Computed values

rock-salt lead(II) selenide, La_Pb, in the growth that favours it most by r2SCAN+rVV10 with HSE06 band edges (remark: further charges may be stable) => defect formation energy of the +1 charge state for EF at the valence band edge -0.66 eV, defect formation energy of the 0 charge state for EF at the valence band edge 0.06 eV
La2IrO5 [I4/m], (210) surface, ending in LaO over IrO3 by r²SCAN => direction-averaged surface stress (tensile positive) 0.6 N/m
Y(SeO3)F [P2_1/m, monoclinic], V_O^0, site 2e at 0.08 0.25 0.48, O-rich by r²SCAN => defect formation energy (no ionic relaxation) 3.33 eV, change in total magnetization 0.0 μB
Sc4AsS3 [I4/mmm], (101) surface, ending in half a plane of ScS over ScS and ScAs by r²SCAN => surface energy σ 0.98 J m⁻²